Calculated properties

1. H transfer from adsorbed CH₃CH₂I to the surface, leaving adsorbed CH₂CH₂I, on Ru(0001) already bearing 1.9 MeCp ligands per square nanometer, 1.59 nm² of surface per periodic cell: RPBE//rev-vdW-DF2 (remark: not checked against measurements; an adsorbed state may be short-lived) surface reaction energy ΔE, each adsorbate in its own cell 0.46 eV
2. interstitial H near the interface of amorphous Al2O3 on SnO(001), d = 0.0 Å from interface 1 into SnO, 1 O bond(s) for q = +1, 1 Sn bond(s) for q = -1: TASK (remark: one site in one model; includes a wider rearrangement of the stack; the same calculation in HSE06 missed its lab check) thermodynamic charge transition level ε(+1/-1) referenced to the SnO valence band maximum 0.38 eV
3. bond-breaking step N₂H₄* → NH₂NH* + hydrogen adatom on molybdenum (110) with a preadsorbed CO density of 7.1 nm⁻², 1.12 nm² of surface per periodic cell: r2SCAN+rVV10//rev-vdW-DF2 (remark: the same calculation in rev-vdW-DF2 missed its lab check on clean surfaces' barriers; any barrier to entering the layer is left out) TS energy vs. gas-phase reactant -1.35 eV
4. amorphous In-Ga-Zn oxide (In:Ga:Zn = 2:1:1), O atom (bonded to 3 In and 1 Zn; 3.39 Å from the defect) at an O vacancy holding two H (charge 0; as two H on metals; the missing O was bonded to 1 In, 2 Ga and 1 Zn; nearest metals Ga at 1.7 Å, Zn at 1.8 Å, In at 2.2 Å, Ga at 3.1 Å and In at 3.7 Å): LAK on r2SCAN geometries (remark: such values missed their lab check; a learned potential made the glass) ¹⁷O quadrupolar coupling constant C_Q 2.35 MHz
5. F-terminated Si₀.₅Ge₀.₅(100)-(2×1) with one F per dimer atom, etch step (*Ge)(*Si)GeF2 + F2(g) → (*Si)GeF3 + *GeF (F2 breaking the Ge-Ge back bond; once the site has reacted with 1 F2), at the Ge coordinated before reaction to two F (1.72, 1.78 Å), one Si (2.40 Å) and one Ge (2.43 Å), the 2.43 Å bond breaking, 1.22 nm² cell: r2SCAN+rVV10 (remark: one random arrangement of the alloy) zero-point vibrational energy (ZPVE) contribution to the reaction energy from isolated reactants to product 0.06 eV
6. the reaction Ni(EtCp)2(g) + 2/3 Si3H8(g) → NiSi2(s) + EtCpH(g) + cyclo[C(CHCH3)CHCHCHCH](g) + 8/3 H2(g), EtCpH: 1-ethylcyclopentadiene: RPBE//rev-vdW-DF2 (remark: this method missed its lab check, putting depositions too far uphill) electronic energy change of the reaction, ΔE -1.12 eV, thermodynamic driving force as ΔG of reaction at 200 °C, each gas at 1 bar -2.93 eV, thermodynamic driving force as ΔG of reaction at 300 °C, each gas at 1 bar -3.26 eV, thermodynamic driving force as ΔG of reaction at 400 °C, each gas at 1 bar -3.60 eV
7. rocksalt-structured MgO/ZnO superlattice with (111) interfaces, alternating 1 and 1 cation layers, zero stress, space group R3̄m, pseudocubic axes with a ≤ b ≤ c: r2SCAN+rVV10 (remark: this method missed its lab check) a-axis soft-mode frequency 177 cm-1, ω_soft (E ∥ b) 177 cm-1, c-axis soft-mode frequency 177 cm-1, Δε_soft/ε_ion along a 0.27, soft-mode dielectric strength normalised to the sum over all polar phonons (E ∥ b) 0.27, soft-mode fraction of the ionic dielectric constant along c 0.27
8. Ir(111) surface with a (2×2) overlayer of O in fcc hollows at 0.25 ML coverage, band of the C-C stretch of CH bonded to two C and Ru (mixed with the bend of CH bonded to two C and Ru; the higher in wavenumber of 2 such; 2 modes per cell) at the reacting site after the step RuCp2 → Ru(C5H5)* + C5H5*, cell covering 1.0 square nanometres: r2SCAN+rVV10 (remark: such values missed their lab check in r2SCAN+rVV10; the product may have lower forms) min. harmonic freq. in the band 1362 cm-1, harmonic wavenumber of the highest mode in the band 1378 cm-1
9. C-type Y₂O₃, Hf incorporated on the Y sublattice (Hf_Y), 6-coordinate Y site, mean Y–O bond length 2.28 Å, spin-only moments 0 μB (charge +1) and 1 μB (charge 0), charge +1 in a higher-lying local minimum: HISS (remark: from an extrapolated curve; such barriers missed their lab check, and real ones can be far lower) classical electron capture barrier at charge +1 from the configuration coordinate diagram 0.12 eV, ΔEb for e⁻ capture (Marcus), initial charge state +1 0.12 eV
10. AlN, C–S complex (C_N–S_N), charge +1, spin 1/2, about Cs symmetry, nucleus: Al with 3 N at 1.85 to 1.86 Å and 1 S at 2.21 Å, 3.15 Å from the atom with the most spin: HSE06 (remark: the isotropic part lacks core polarization) principal ²⁷Al hyperfine coupling of smallest magnitude 5.40 MHz, intermediate-magnitude principal value of the ²⁷Al hyperfine tensor 5.64 MHz, ²⁷Al principal hyperfine constant Aii (largest in magnitude) 7.26 MHz
11. H-terminated Ge(110) (one H per surface Ge atom), etch step (*Ge)(*GeH)GeCl2 + HCl(g) → (*Ge)GeCl3 + *GeH2 (HCl breaking the Ge-Ge chain bond; once the site has reacted with 1 HCl), computational cell spanning 1.36 nm² in the surface plane: rev-vdW-DF2//r2SCAN+rVV10 (remark: r2SCAN+rVV10 missed its lab check on barriers; a higher saddle may lie on the way; other bonds change too; the saddle covers only a later part of the step) ΔE‡ relative to the adsorbed reactants 1.09 eV, transition-state energy relative to the separated reactants 0.79 eV
12. GaN, Mn–Sc complex (Mn_Ga–Sc_Ga), charge +2, spin 1, about Cs symmetry, nucleus: Sc with 4 N at 2.04 to 2.14 Å, part of the defect, 3.18 Å from the atom with the most spin: r2SCAN on HSE06 geometries Voronoi spin population of the atom 0.012 electrons
13. amorphous Ga-Zn-O with Ga:Zn = 1:5, Zn atom (bonded to 3 O; to 4 O without the defect; 2.43 Å from the defect) at an O vacancy holding two H (charge +2; as one H on metal and a hydroxyl; the missing O was bonded to 4 Zn; nearest metals Zn at 1.9 Å, Zn at 2.0 Å, Zn at 2.4 Å, Zn at 2.7 Å and Zn at 3.5 Å): r2SCAN (remark: not checked against measurements; a learned potential made the glass; without the cell's charged background, about 0.2 eV higher per unit of positive charge; with the core hole its sign may differ) Zn 1s XPS binding energy shift (initial-state approximation) referenced to the mean of all Zn sites in the defect-free film 0.94 eV, initial-state ΔBE(Zn 1s) vs. the same atom without the defect 0.80 eV
14. gas-phase reaction In(Me-amd) + H2O → In(OH) + HMe-amd, Me-amd: N,N'-dimethylacetamidinato: ωB97M-V//PBE0-D3(BJ) (remark: not checked against measurements) ΔG_rxn at 298 K and 1 bar 8 kJ mol⁻¹, ΔG_rxn at 500 K and 1 bar 3 kJ mol⁻¹, ΔG_rxn at 700 K and 1 bar -2 kJ mol⁻¹
15. hexagonal La₂O₃ (P3̄m1, trigonal), Ge–Hf complex (Ge_La–Hf_La), lowest formation energy configuration for each q: HSE06 (remark: not checked against measurements) lowest principal value of the force dipole tensor at defect charge q = +2, Fermi level at the top of the valence band (positive when it dilates the crystal) -17.6 eV, middle eigenvalue of the elastic dipole tensor, charge state +2, EF at the valence band maximum (positive for lattice expansion) -14.0 eV, elastic dipole tensor, max. principal value (q = +2, EF at VBM, > 0 for expansion) 4.9 eV
16. hydrogen interstitial (H_i) in a-In-W-Zn-O with In:W:Zn = 3:1:2, structure 2, 155 atoms per cell, EF = EC, μ = ½E(H₂): HSE06 (remark: a learned potential made the glass; not checked against measurements; includes a lasting rearrangement of the glass) formation energy of the charge -1 defect at its most stable site as an OH group with two electrons trapped alongside -1.01 eV